Task: estimate the r2SCAN+rVV10 result for Ca<sub>4</sub>MgN (space group Cmcm) (remark: the magnetic order is undecided).
Answer: largest atomic magnetic moment 0.14 Bohr magnetons, μ<sub>0M</sub> 0.02 T and magnitude of the spin polarisation of the Fermi-level density of states 47 %

Q: What does r2SCAN+rVV10 give for TbMgGa (space group P-62m)?
A: The heat of formation is -0.58 eV atom⁻¹.